Simulation summary

clean monoclinic HfO₂(001) slab, surface Hf atom (bonded to 6 O, and to Cl of the adsorbate; 1.0 Å below the adsorbate-free surface's top heavy atom) beside reacted Si2Cl6 (split into Cl4Si2 (on O) and 2 × Cl (on Hf)), surface coverage 0.95 nm⁻² | r²SCAN ΔSCF on r²SCAN+rVV10 geometries (remark: its lab check passed, but had no case like this; the surface is metastable, as it has a lower form; other products may be lower; less sure for a transition metal in a compound) | core-level Hf 4f7/2 binding-energy shift (relative to the substrate's own line): 0.15 eV | initial-state part of the Hf 4f7/2 shift (relative to the substrate's own line): 0.11 eV | final-state (screening) part of the Hf 4f7/2 shift (relative to the substrate's own line): 0.04 eV